Relaxed structures from a DFT study of Cd on Ge's site in Ge4SeS3 (P-1)

They can include metastable forms and reference structures, such as a clean host or a free molecule. Learned potentials proposed many of the starting structures, and made any amorphous part.

A periodic cell (CdGe71S54Se18, charge -2), relaxed in r2SCAN+rVV10:
144
Lattice="6.8548 8.5378 -10.6638 6.9353 8.5062 10.6651 10.3842 -8.4173 -10.6642" pbc="T T T"
Se 17.825 0.825 -17.585
Ge 14.56 1.16 -17.356
Ge 14.315 -0.901 -14.619
Ge 16.493 1.826 -14.612
Ge 13.1 4.721 -14.634
Ge 18.848 4.755 -14.647
Se 13.247 2.2 -14.367
S 21.217 5.157 -14.358
S 16.608 -0.517 -14.279
S 15.449 5.108 -14.301
S 12.576 5.053 -12.272
S 18.367 5.109 -12.279
S 11.467 -3.417 -12.238
S 13.757 -0.593 -12.21
S 10.31 2.253 -12.245
S 16.089 2.277 -12.22
Ge 10.197 4.667 -11.97
Ge 11.372 -0.995 -11.911
Ge 13.716 1.841 -11.867
Ge 15.984 4.689 -11.933
Ge 12.525 7.471 -11.907
Ge 18.293 7.519 -11.921
Ge 15.112 -1.409 -9.864
Ge 17.288 1.14 -9.62
Ge 10.469 -7.322 -9.398
Ge 12.71 -4.401 -9.39
Ge 9.375 -1.727 -9.35
Ge 8.133 3.979 -9.401
Ge 13.929 4.005 -9.393
Ge 19.603 4.096 -9.438
Ge 11.658 1.124 -9.341
Ge 10.457 6.806 -9.347
Ge 16.282 6.799 -9.312
Ge 22 6.856 -9.341
S 14.972 0.88 -9.169
S 12.406 -2.068 -9.115
S 9.284 0.712 -9.053
S 11.547 3.56 -9.084
S 17.262 3.805 -9.124
S 13.877 6.418 -9.05
S 10.363 9.224 -9.08
S 16.133 9.251 -9.059
S 21.895 9.268 -9.064
S 10.344 -4.933 -9.043
S 8.072 6.397 -9.037
S 19.624 6.507 -9.034
Se 15.584 -1.989 -7.175
S 7.531 -4.98 -6.968
S 6.416 0.665 -6.998
S 12.18 0.703 -7.008
Se 20.131 3.634 -6.958
S 5.206 6.336 -6.995
S 10.992 6.372 -7.004
Se 8.622 3.577 -6.93
Se 14.402 3.6 -6.92
S 16.742 6.455 -6.934
Se 13.228 9.254 -6.916
Se 18.986 9.309 -6.903
Se 9.705 -2.062 -6.842
Ge 12.273 -1.737 -6.799
Ge 14.552 1.053 -6.754
Ge 16.921 4.025 -6.781
Ge 9.892 -4.588 -6.664
Ge 6.557 -1.75 -6.696
Ge 8.779 1.044 -6.695
Ge 5.325 3.919 -6.719
Ge 11.14 3.964 -6.725
Ge 7.572 6.714 -6.66
Ge 13.362 6.735 -6.691
Ge 19.117 6.786 -6.658
Ge 15.743 9.628 -6.692
Ge 9.953 9.687 -6.724
Ge 14.209 -0.982 -3.987
Ge 5.057 1.826 -3.997
Ge 10.796 1.904 -3.958
Ge 16.59 1.936 -3.988
Ge 15.434 7.587 -3.951
Ge 11.904 10.325 -3.97
Ge 14.239 13.24 -3.98
Ge 8.427 -1.025 -3.93
Ge 7.247 4.614 -3.874
Ge 13.028 4.685 -3.928
Ge 18.845 4.705 -3.943
Ge 9.662 7.581 -3.891
Ge 17.674 10.326 -3.941
Se 16.723 -0.594 -3.759
Se 5.178 -0.692 -3.735
Se 10.944 -0.622 -3.728
S 7.424 2.168 -3.706
S 13.168 2.275 -3.657
S 18.953 2.291 -3.672
Se 4.032 4.985 -3.723
Se 9.774 5.036 -3.72
Se 15.547 5.057 -3.723
S 12.073 7.92 -3.696
Se 8.627 10.657 -3.731
Se 14.409 10.72 -3.737
S 16.602 13.597 -3.661
S 17.805 7.936 -3.623
S 2.246 -0.646 -1.582
S 8.029 -0.628 -1.572
S 13.812 -0.575 -1.607
S 4.536 2.111 -1.622
S 10.29 2.227 -1.602
S 16.086 2.236 -1.619
S 12.622 5.094 -1.569
S 9.359 7.891 -1.554
S 14.937 7.901 -1.601
S 11.524 10.762 -1.598
S 13.741 13.564 -1.61
S 6.913 4.82 -1.539
Ge 2.158 1.773 -1.31
Ge 7.889 1.825 -1.333
Ge 13.7 1.84 -1.314
Ge 10.242 4.652 -1.253
Ge 12.519 7.531 -1.331
Ge 11.356 13.163 -1.33
Ge 13.666 15.974 -1.267
Ge 4.577 4.52 -1.238
Ge 16.03 4.656 -1.245
Ge 9.177 10.245 -1.244
Ge 14.875 10.306 -1.25
Cd 6.811 7.458 -0.96
Ge 5.893 1.114 1.264
Ge 11.632 1.16 1.271
Ge 8.268 3.853 1.333
Ge 13.962 3.97 1.335
Ge 10.55 6.741 1.275
Ge 12.815 9.599 1.315
S 5.849 3.511 1.59
S 11.571 3.575 1.636
S 8.224 6.245 1.61
S 13.876 6.366 1.62
S 10.444 9.191 1.593
S 12.7 12.028 1.584
S 7.516 9.123 3.498
S 2.929 3.546 3.623
S 8.726 3.486 3.706
Se 10.957 6.41 3.765
Ge 5.293 3.967 3.919
Ge 7.649 6.769 3.94
Ge 9.839 9.515 3.92
Ge 11.083 3.891 4.007
Ge 9.602 7.459 6.709

A periodic cell (CdGe31S24Se8), relaxed in HSE06:
64
Lattice="2.3529 -11.3034 -0.0003 -11.5463 -0.0593 -0.0006 -3.515 2.8268 -10.6645" pbc="T T T"
Ge -12.578 -7.456 -9.453
Ge -6.845 -7.285 -9.443
Ge -10.305 -4.614 -9.355
Ge -4.636 -4.615 -9.373
Ge -8.058 -1.765 -9.427
Ge -2.223 -1.774 -9.431
Ge -11.429 1.005 -9.387
Ge -5.682 0.985 -9.383
S -3.376 -7.9 -9.079
S -9.141 -7.842 -9.116
S -12.68 -5.041 -9.058
S -10.426 -2.197 -9.064
S -4.619 -2.245 -9.115
S -13.825 0.594 -9.089
S -8.084 0.648 -9.07
S -7 -4.924 -8.998
S -3.997 -5.026 -7.09
Se -6.327 -7.783 -7.025
Se -0.52 -7.796 -6.955
S -9.806 -5.021 -6.995
S -10.939 0.635 -7.029
S -5.124 0.612 -7.038
Se -7.549 -2.103 -6.93
Se -1.771 -2.12 -6.929
Ge -9.579 -7.419 -6.718
Ge -3.827 -7.411 -6.729
Ge -1.626 -4.648 -6.71
Ge -10.808 -1.764 -6.701
Ge -5.023 -1.779 -6.717
Ge -8.567 0.989 -6.721
Ge -2.746 0.979 -6.728
Ge -7.46 -4.613 -6.622
Ge -4.101 -9.506 -3.99
Ge -7.715 -6.756 -3.963
Ge -1.915 -6.784 -3.955
Ge -5.311 -3.86 -3.976
Ge -9.96 -9.495 -3.867
Ge -11.124 -3.89 -3.949
Ge -8.875 -1.089 -3.945
Ge -3.126 -1.113 -3.874
Se -5.194 -6.384 -3.803
S -7.569 -9.144 -3.677
Se -10.947 -6.414 -3.726
S -8.753 -3.494 -3.666
S -2.945 -3.527 -3.662
Se -12.157 -0.734 -3.714
Se -6.358 -0.733 -3.731
S -1.81 -9.117 -3.519
S -4.663 -9.146 -1.663
S -8.062 -6.3 -1.603
S -2.331 -6.327 -1.613
S -5.835 -3.551 -1.613
S -0.041 -3.485 -1.595
S -9.276 -0.663 -1.595
S 1.319 -9.07 -1.498
S -3.501 -0.886 -1.512
Ge -7.033 -9.537 -1.328
Ge -4.701 -6.742 -1.323
Ge -8.205 -3.905 -1.332
Ge -2.437 -3.907 -1.308
Ge -5.844 -1.158 -1.255
Ge -11.635 -1.131 -1.256
Ge -10.409 -6.773 -1.244
Cd -1.13 -9.673 -1.022

A periodic cell (CdGe31S24Se8, charge -1, net moment 1 μB), relaxed in HSE06:
64
Lattice="2.3529 -11.3034 -0.0003 -11.5463 -0.0593 -0.0006 -3.515 2.8268 -10.6645" pbc="T T T"
Ge -6.827 -7.34 -9.517
Ge -12.579 -7.472 -9.426
Ge -10.297 -4.636 -9.355
Ge -4.562 -4.647 -9.425
Ge -8.038 -1.777 -9.415
Ge -2.279 -1.743 -9.428
Ge -11.481 1.048 -9.381
Ge -5.665 0.984 -9.362
S -9.239 -7.845 -9.087
S -12.676 -5.045 -9.066
S -6.935 -4.971 -9.059
S -10.41 -2.212 -9.072
S -4.649 -2.18 -9.106
S -13.865 0.617 -9.064
S -8.073 0.632 -9.069
S -3.381 -7.904 -9.049
S -3.99 -5.053 -7.064
Se -6.314 -7.788 -7.024
S -9.768 -5.039 -7.008
S -10.944 0.632 -7.036
S -5.157 0.622 -7.007
Se -0.568 -7.764 -6.927
Se -7.538 -2.143 -6.93
Se -1.779 -2.116 -6.938
Ge -9.601 -7.443 -6.724
Ge -3.809 -7.436 -6.704
Ge -7.405 -4.665 -6.69
Ge -1.636 -4.652 -6.713
Ge -10.814 -1.764 -6.719
Ge -5.013 -1.78 -6.737
Ge -8.571 0.999 -6.722
Ge -2.789 1.009 -6.692
Ge -4.138 -9.502 -3.995
Ge -7.69 -6.772 -3.978
Ge -1.931 -6.764 -3.984
Ge -11.114 -3.893 -3.951
Ge -5.305 -3.874 -3.984
Ge -9.945 -9.492 -3.873
Ge -8.868 -1.101 -3.944
Ge -3.132 -1.106 -3.874
Se -5.173 -6.4 -3.77
S -7.549 -9.159 -3.689
Se -10.951 -6.414 -3.737
S -8.746 -3.503 -3.657
S -2.945 -3.524 -3.675
Se -12.157 -0.734 -3.724
Se -6.357 -0.736 -3.74
S -1.836 -9.106 -3.64
S -4.647 -9.165 -1.625
S -8.055 -6.313 -1.613
S -2.318 -6.325 -1.617
S -5.82 -3.561 -1.622
S -0.048 -3.478 -1.599
S -9.282 -0.664 -1.594
S 1.301 -9.089 -1.527
S -3.491 -0.847 -1.536
Ge -7.031 -9.537 -1.326
Ge -10.404 -6.8 -1.256
Ge -4.681 -6.758 -1.283
Ge -8.19 -3.92 -1.322
Ge -2.441 -3.902 -1.312
Ge -5.817 -1.159 -1.263
Ge -11.647 -1.12 -1.262
Cd -1.254 -9.55 -1.049

A periodic cell (CdGe31S24Se8, charge -2), relaxed in HSE06:
64
Lattice="2.3529 -11.3034 -0.0003 -11.5463 -0.0593 -0.0006 -3.515 2.8268 -10.6645" pbc="T T T"
Ge -6.788 -7.199 -9.844
Ge -4.589 -4.659 -9.53
Ge -8.007 -1.785 -9.392
Ge -2.344 -1.695 -9.411
Ge -11.55 1.14 -9.366
Ge -12.51 -7.535 -9.336
Ge -10.274 -4.656 -9.334
Ge -5.609 0.944 -9.306
S -6.927 -4.91 -9.156
S -12.642 -5.075 -9.068
S -10.388 -2.221 -9.078
S -4.688 -2.044 -9.091
S -8.038 0.61 -9.072
S -3.33 -7.954 -8.998
S -9.463 -7.84 -9.04
S -13.913 0.638 -9.024
Se -6.322 -7.76 -7.154
S -3.999 -5.078 -7.106
S -9.738 -5.05 -7.002
S -10.945 0.647 -7.046
Se -7.526 -2.169 -6.915
Se -1.781 -2.117 -6.941
S -5.178 0.626 -6.935
Se -0.634 -7.738 -6.83
Ge -7.366 -4.707 -6.755
Ge -9.632 -7.477 -6.729
Ge -3.847 -7.456 -6.697
Ge -1.664 -4.666 -6.735
Ge -4.996 -1.784 -6.748
Ge -10.811 -1.747 -6.745
Ge -8.574 1.071 -6.749
Ge -2.82 1.032 -6.638
Ge -4.084 -9.504 -3.968
Ge -7.641 -6.789 -3.997
Ge -1.909 -6.784 -3.976
Ge -5.287 -3.903 -3.997
Ge -9.898 -9.486 -3.884
Ge -11.104 -3.89 -3.95
Ge -8.85 -1.092 -3.946
Ge -3.111 -1.118 -3.902
Se -6.334 -0.744 -3.751
S -7.494 -9.166 -3.672
Se -10.931 -6.409 -3.728
Se -5.136 -6.423 -3.744
S -2.932 -3.547 -3.698
Se -12.133 -0.732 -3.736
S -1.792 -9.125 -3.624
S -8.739 -3.494 -3.649
S -8.027 -6.309 -1.626
S -2.295 -6.312 -1.6
S -5.797 -3.574 -1.631
S -0.053 -3.458 -1.601
S -3.435 -0.884 -1.577
S -9.276 -0.661 -1.589
S -4.606 -9.178 -1.546
S 1.356 -9.098 -1.546
Ge -7.012 -9.54 -1.286
Ge -10.365 -6.811 -1.252
Ge -8.169 -3.922 -1.312
Ge -2.447 -3.88 -1.32
Ge -5.761 -1.172 -1.28
Ge -11.653 -1.099 -1.264
Ge -4.648 -6.754 -1.236
Cd -1.178 -9.561 -0.965

A periodic cell (CdGe31S24Se8, charge +2), relaxed in HSE06:
64
Lattice="2.3529 -11.3034 -0.0003 -11.5463 -0.0593 -0.0006 -3.515 2.8268 -10.6645" pbc="T T T"
Ge -2.266 -1.777 -9.501
Ge -8.109 -1.726 -9.477
Ge -6.902 -7.253 -9.407
Ge -11.409 1.006 -9.39
Ge -12.486 -7.52 -9.342
Ge -10.308 -4.628 -9.321
Ge -4.753 -4.605 -9.295
Ge -5.663 0.927 -9.323
S -4.664 -2.254 -9.184
S -9.184 -7.843 -9.091
S -10.464 -2.194 -9.083
S -13.834 0.574 -9.125
S -8.078 0.703 -9.117
S -12.688 -5.103 -9.002
S -7.075 -4.888 -8.963
S -3.281 -7.988 -8.925
S -4.054 -4.994 -7.068
Se -6.384 -7.755 -6.992
S -9.845 -5.027 -6.954
Se -7.595 -2.067 -6.975
S -10.933 0.629 -7.038
S -5.109 0.557 -7.024
Se -0.511 -7.877 -6.864
Se -1.75 -2.186 -6.913
Ge -5.074 -1.828 -6.774
Ge -2.726 0.905 -6.778
Ge -8.568 1.01 -6.752
Ge -9.565 -7.432 -6.676
Ge -1.665 -4.715 -6.705
Ge -10.747 -1.762 -6.714
Ge -3.923 -7.369 -6.581
Ge -7.517 -4.572 -6.572
Ge -2.837 -1.378 -4.476
Ge -7.748 -6.747 -3.982
Ge -5.249 -3.865 -3.996
Ge -9.001 -1.039 -4.024
Ge -9.999 -9.482 -3.866
Ge -3.858 -9.542 -3.911
Ge -2.027 -6.354 -3.91
Ge -11.088 -3.823 -3.949
Se -5.241 -6.371 -3.785
Se -12.108 -0.732 -3.755
Se -6.52 -0.699 -3.828
S -7.577 -9.128 -3.692
Se -11.056 -6.344 -3.733
S -2.786 -3.796 -3.717
S -8.729 -3.439 -3.709
S -1.594 -9.961 -3.287
S -3.727 -0.296 -1.979
S -4.614 -9.163 -1.653
S -5.757 -3.413 -1.662
S -8.103 -6.248 -1.641
S 0.04 -3.502 -1.561
S -9.325 -0.638 -1.648
S 1.372 -9.032 -1.5
S -2.35 -6.362 -1.545
Ge -7.036 -9.512 -1.357
Ge -8.161 -3.845 -1.385
Ge -6.024 -0.999 -1.383
Ge -4.739 -6.77 -1.293
Ge -10.431 -6.745 -1.253
Ge -2.344 -3.946 -1.28
Ge -11.644 -1.138 -1.242
Cd -0.828 -9.627 -0.325

A periodic cell (CdGe31S24Se8), relaxed in DD-RSH-CAM:
64
Lattice="2.3529 -11.3034 -0.0003 -11.5463 -0.0593 -0.0006 -3.515 2.8268 -10.6645" pbc="T T T"
Ge -12.581 -7.457 -9.464
Ge -6.851 -7.286 -9.445
Ge -10.303 -4.615 -9.36
Ge -4.638 -4.614 -9.373
Ge -8.06 -1.764 -9.437
Ge -2.224 -1.775 -9.441
Ge -11.428 1.004 -9.393
Ge -5.682 0.982 -9.389
S -3.377 -7.902 -9.078
S -9.147 -7.843 -9.117
S -12.68 -5.04 -9.061
S -10.429 -2.197 -9.067
S -4.622 -2.243 -9.117
S -13.826 0.595 -9.095
S -8.086 0.65 -9.075
S -7.005 -4.921 -8.998
S -3.996 -5.026 -7.087
Se -6.331 -7.782 -7.022
Se -0.522 -7.795 -6.956
S -9.808 -5.022 -6.992
S -10.939 0.634 -7.028
S -5.123 0.613 -7.037
Se -7.551 -2.099 -6.93
Se -1.774 -2.118 -6.929
Ge -9.578 -7.42 -6.711
Ge -3.825 -7.413 -6.722
Ge -1.623 -4.649 -6.706
Ge -10.806 -1.765 -6.697
Ge -5.02 -1.779 -6.711
Ge -8.566 0.986 -6.717
Ge -2.743 0.977 -6.725
Ge -7.46 -4.613 -6.615
Ge -4.101 -9.505 -3.998
Ge -7.718 -6.755 -3.967
Ge -1.915 -6.783 -3.962
Ge -11.127 -3.888 -3.952
Ge -5.312 -3.858 -3.979
Ge -9.96 -9.495 -3.872
Ge -8.877 -1.087 -3.949
Ge -3.126 -1.115 -3.88
Se -5.193 -6.387 -3.805
S -7.568 -9.144 -3.68
Se -10.944 -6.416 -3.725
S -8.754 -3.493 -3.667
S -2.944 -3.529 -3.664
Se -12.153 -0.737 -3.715
Se -6.356 -0.734 -3.731
S -1.808 -9.118 -3.533
S -4.66 -9.148 -1.663
S -8.059 -6.299 -1.6
S -2.327 -6.329 -1.612
S -5.834 -3.552 -1.608
S -0.039 -3.488 -1.591
S -9.274 -0.663 -1.592
S 1.323 -9.075 -1.498
S -3.493 -0.887 -1.514
Ge -7.033 -9.535 -1.323
Ge -4.698 -6.742 -1.316
Ge -8.207 -3.902 -1.326
Ge -2.438 -3.906 -1.302
Ge -10.407 -6.778 -1.235
Ge -5.837 -1.157 -1.247
Ge -11.633 -1.132 -1.247
Cd -1.145 -9.658 -1.006

A periodic cell (CdGe31S24Se8, charge -1, net moment 1 μB), relaxed in DD-RSH-CAM:
64
Lattice="2.3529 -11.3034 -0.0003 -11.5463 -0.0593 -0.0006 -3.515 2.8268 -10.6645" pbc="T T T"
Ge -6.833 -7.338 -9.516
Ge -12.579 -7.47 -9.437
Ge -10.295 -4.638 -9.359
Ge -4.561 -4.644 -9.417
Ge -8.039 -1.778 -9.424
Ge -2.278 -1.745 -9.438
Ge -11.476 1.046 -9.387
Ge -5.664 0.982 -9.368
S -3.383 -7.903 -9.054
S -9.236 -7.843 -9.088
S -12.678 -5.042 -9.071
S -6.939 -4.966 -9.057
S -10.412 -2.212 -9.075
S -4.652 -2.184 -9.111
S -13.864 0.618 -9.072
S -8.074 0.634 -9.074
S -3.993 -5.054 -7.059
Se -6.317 -7.785 -7.026
S -9.771 -5.04 -7.004
S -10.945 0.632 -7.035
S -5.156 0.621 -7.008
Se -0.572 -7.762 -6.929
Se -7.541 -2.139 -6.929
Se -1.783 -2.115 -6.938
Ge -9.6 -7.444 -6.716
Ge -3.804 -7.439 -6.701
Ge -7.407 -4.665 -6.681
Ge -1.634 -4.655 -6.709
Ge -10.813 -1.766 -6.715
Ge -5.012 -1.783 -6.732
Ge -8.57 0.997 -6.72
Ge -2.786 1.007 -6.691
Ge -4.141 -9.5 -4
Ge -7.694 -6.77 -3.983
Ge -1.931 -6.761 -3.991
Ge -11.117 -3.89 -3.955
Ge -5.307 -3.87 -3.988
Ge -9.945 -9.492 -3.879
Ge -8.871 -1.1 -3.949
Ge -3.132 -1.108 -3.879
Se -5.173 -6.401 -3.771
S -7.548 -9.159 -3.694
Se -10.948 -6.416 -3.738
S -8.747 -3.502 -3.657
S -2.945 -3.526 -3.676
Se -12.153 -0.737 -3.725
Se -6.355 -0.738 -3.742
S -1.836 -9.106 -3.648
S -4.645 -9.166 -1.623
S -8.053 -6.313 -1.608
S -2.314 -6.33 -1.616
S -5.82 -3.562 -1.616
S -0.047 -3.48 -1.593
S -9.278 -0.664 -1.591
S 1.305 -9.09 -1.526
S -3.487 -0.851 -1.535
Ge -7.032 -9.535 -1.32
Ge -4.681 -6.757 -1.275
Ge -8.193 -3.918 -1.315
Ge -2.442 -3.903 -1.305
Ge -5.816 -1.16 -1.255
Ge -11.645 -1.12 -1.253
Ge -10.402 -6.8 -1.247
Cd -1.257 -9.546 -1.044

A periodic cell (CdGe31S24Se8, charge -2), relaxed in DD-RSH-CAM:
64
Lattice="2.3529 -11.3034 -0.0003 -11.5463 -0.0593 -0.0006 -3.515 2.8268 -10.6645" pbc="T T T"
Ge -6.812 -7.206 -9.83
Ge -4.583 -4.652 -9.517
Ge -8.006 -1.786 -9.401
Ge -2.343 -1.699 -9.422
Ge -11.543 1.136 -9.373
Ge -12.51 -7.533 -9.346
Ge -10.272 -4.658 -9.338
Ge -5.607 0.942 -9.313
S -6.929 -4.908 -9.152
S -12.644 -5.072 -9.073
S -10.389 -2.219 -9.082
S -4.693 -2.051 -9.095
S -8.038 0.612 -9.077
S -3.335 -7.951 -9.007
S -9.452 -7.836 -9.039
S -13.909 0.639 -9.033
Se -6.329 -7.756 -7.149
S -4.003 -5.077 -7.094
S -9.741 -5.052 -6.998
S -10.945 0.646 -7.045
Se -7.53 -2.165 -6.913
Se -1.786 -2.115 -6.942
S -5.177 0.624 -6.938
Se -0.638 -7.734 -6.832
Ge -9.63 -7.477 -6.717
Ge -3.843 -7.459 -6.696
Ge -7.367 -4.707 -6.745
Ge -1.663 -4.668 -6.732
Ge -10.81 -1.75 -6.741
Ge -4.996 -1.788 -6.743
Ge -8.573 1.069 -6.748
Ge -2.816 1.031 -6.636
Ge -4.09 -9.503 -3.975
Ge -7.644 -6.786 -4.002
Ge -1.911 -6.78 -3.984
Ge -11.105 -3.887 -3.953
Ge -5.29 -3.901 -4
Ge -9.894 -9.486 -3.891
Ge -8.852 -1.09 -3.95
Ge -3.11 -1.12 -3.907
Se -6.331 -0.745 -3.754
S -7.49 -9.165 -3.678
Se -10.929 -6.411 -3.729
Se -5.135 -6.425 -3.744
S -2.932 -3.549 -3.701
Se -12.129 -0.735 -3.738
S -1.794 -9.125 -3.638
S -8.74 -3.492 -3.65
S -8.025 -6.307 -1.621
S -2.292 -6.315 -1.599
S -5.797 -3.574 -1.625
S -0.053 -3.459 -1.595
S -3.433 -0.891 -1.577
S -9.272 -0.661 -1.585
S -4.603 -9.18 -1.538
S 1.366 -9.099 -1.548
Ge -7.012 -9.538 -1.282
Ge -8.171 -3.919 -1.306
Ge -2.449 -3.88 -1.315
Ge -5.762 -1.171 -1.272
Ge -11.652 -1.098 -1.255
Ge -10.364 -6.811 -1.244
Ge -4.647 -6.753 -1.226
Cd -1.177 -9.56 -0.974

A periodic cell (CdGe31S24Se8, charge +2), relaxed in DD-RSH-CAM:
64
Lattice="2.3529 -11.3034 -0.0003 -11.5463 -0.0593 -0.0006 -3.515 2.8268 -10.6645" pbc="T T T"
Ge -2.265 -1.779 -9.518
Ge -8.111 -1.724 -9.487
Ge -6.917 -7.253 -9.408
Ge -11.407 1.004 -9.395
Ge -12.486 -7.523 -9.349
Ge -10.305 -4.629 -9.325
Ge -4.757 -4.588 -9.288
Ge -5.66 0.923 -9.323
S -4.665 -2.238 -9.186
S -9.198 -7.845 -9.091
S -10.466 -2.193 -9.087
S -13.835 0.575 -9.13
S -8.079 0.706 -9.123
S -12.686 -5.104 -9.003
S -7.08 -4.884 -8.963
S -3.277 -7.993 -8.921
S -4.055 -4.992 -7.061
Se -6.386 -7.753 -6.991
S -9.846 -5.03 -6.951
Se -7.597 -2.064 -6.976
S -10.932 0.627 -7.037
S -5.108 0.557 -7.017
Se -0.511 -7.876 -6.862
Se -1.751 -2.186 -6.919
Ge -5.071 -1.829 -6.768
Ge -2.724 0.904 -6.778
Ge -8.567 1.008 -6.751
Ge -9.561 -7.436 -6.668
Ge -1.664 -4.718 -6.701
Ge -10.744 -1.765 -6.71
Ge -3.919 -7.371 -6.571
Ge -7.517 -4.573 -6.565
Ge -2.838 -1.379 -4.488
Ge -7.752 -6.745 -3.987
Ge -5.25 -3.862 -3.997
Ge -11.088 -3.826 -3.95
Ge -9.005 -1.035 -4.031
Ge -9.999 -9.481 -3.871
Ge -3.848 -9.539 -3.91
Ge -2.036 -6.364 -3.916
Se -5.241 -6.374 -3.786
Se -12.108 -0.733 -3.751
Se -6.522 -0.699 -3.828
S -7.576 -9.127 -3.696
Se -11.059 -6.351 -3.733
S -2.784 -3.801 -3.721
S -8.729 -3.436 -3.71
S -1.583 -9.962 -3.292
S -3.722 -0.303 -1.993
S -5.756 -3.411 -1.656
S -4.613 -9.164 -1.65
S -8.099 -6.247 -1.639
S 0.04 -3.504 -1.557
S -9.323 -0.637 -1.647
S 1.382 -9.034 -1.501
S -2.346 -6.363 -1.54
Ge -7.038 -9.51 -1.353
Ge -8.162 -3.843 -1.381
Ge -6.018 -0.994 -1.376
Ge -4.736 -6.767 -1.285
Ge -10.427 -6.748 -1.25
Ge -2.349 -3.944 -1.276
Ge -11.644 -1.138 -1.232
Cd -0.841 -9.625 -0.332
